Simulation summary

| Compound | Space group | Method | Remark | Energy of mixing ΔE_mix (reference states: HfSiO4 and HfGeO4, both in space group F-43m) [meV/atom] |
|---|---|---|---|---|
| ordered HfSi0.5Ge0.5O4 | P-4m2 | r²SCAN | doubtful: it includes the strain energy of another functional's geometry | 2.881 |